When Hf₃Sn₃S₆TeSe₅ (P31m, trigonal) is calculated with PBE+D3(BJ), the enthalpy of mixing ΔH_mix from the P3m1 end members SnHfS₂Se₂ and SnHfS₂Te₂ is 5.419 meV atom⁻¹.